Calculated properties

crystal  symmetry  case  method  remark  result
TiNbRu4Al2  No. 123  +2% biaxial strain parallel to (001)  WC  -  density of states within about 0.2 eV of the Fermi level 0.627 states/eV per atom; energy relative to the unstrained cell 13.82 meV/atom; mean in-plane stress, positive in tension 7.791 GPa
ScInO2Se  No. 10  -  MACE-MPA-0 (machine-learned potential)  without LO-TO splitting  highest zone-center phonon 583 cm⁻¹
ordered ZnS0.5Se0.5  No. 156  +1% biaxial strain parallel to (0001)  PW91  -  theoretical smallest direct gap 1.443 eV
In2AlP2As  No. 156  external pressure of 0.5 GPa  GW (G0W0 from PBE)  -  theoretical band gap 1.43 eV
Ba2ZrSnO6  P4/mmm  -  rigid-ion Morse (force field)  -  volume 14.4 Å³ per atom
PdCu5Sn2  No. 6  -  LAK  doubtful: it includes the strain energy of another functional's geometry  formation energy -0.01 eV per atom
simple cubic barium bismuth oxide  -  -  MACE-MPA-0 (machine-learned potential)  -  formation energy -1.96 eV per atom
Sc3Al2BN6  No. 12  -  PBEsol  -  bulk modulus 171 GPa